Simulation summary

Task: estimate the DFT (r2SCAN) result for an As vacancy in the interfacial region between Al2O3 and the Ga-terminated GaAs(001) substrate (1.7 Å into the GaAs from interface 1, the upper cation-terminated (001) face of GaAs against Al2O3, at a site bonded to 4 Ga) (remark: one site in one model; a metastable level in HSE06; the defect moves or rebonds away from this site; the same calculation in HSE06 missed its lab check).
Answer: ε(-2/-3) − E_VBM, GaAs 0.49 eV